Simulation summary

| Compound | Case | Theory | Remark | Result |
|---|---|---|---|---|
| diamond cubic Si | Pt_{Si}–Sn_{Si} center, charge -1, spin 1/2, about C1 symmetry, nucleus: Si with 4 Si at 2.35 to 2.37 Å, 3.86 Å from the atom with the most spin | HSE06 | sensitive to the k-mesh | net spin on the atom (in its Voronoi cell) 0.039 electrons; net s spin on the atom (in its PAW sphere) 0.003 electrons; net p spin on the atom (in its PAW sphere) 0.007 electrons; net d spin on the atom (in its PAW sphere) 0.004 electrons |
| 4H-SiC(0001), with one H on each top Si atom, after replacing 1.0 H per nm² by Br | reaction H(surface) + 1/2 Br2(g) → Br(surface) + 1/2 H2(g), 0.98 nm² cell | HSE06//r2SCAN+rVV10 | r2SCAN+rVV10 missed its lab check on metals; on the hexagonally stacked one of this polytype's two terraces | mean reaction energy (from zero up to this coverage) -1.24 eV |
| bare W(110) | Si atom (in ClSi; bonded to Cl, and to 4 W of the surface) of reacted SiCl2 (split into ClSi (on W) and Cl (on W)), coverage 0.88 per nm² | r2SCAN ΔSCF on r2SCAN+rVV10 geometries | its lab check passed, but had no case like this; other products may be lower | core-level Si 2p3/2 binding energy (from the Fermi level, calibrated to one measured line) 99.27 eV |
| (110) CuBr surface | reaction Cu* + Br* + 2 NH3(g) → Cu vacancy + CuBr(NH3)2(g) at a top Cu atom (originally bonded to 3 Br), 1.78 nm² supercell | rev-vdW-DF2//r2SCAN+rVV10 | not checked against measurements; the whole slab distorted, so it may not be the real surface | overall reaction energy per atom removed 0.40 eV |